Simulation summary

- fcc Rh Σ7 (321)[-111] symmetrical tilt boundary containing H, one impurity atom per 0.81 nm²: DFT-r2SCAN (remark: this method missed its lab check) impurity segregation energy at the preferred site with respect to an interstitial position in bulk Rh (negative = exothermic) -0.27 eV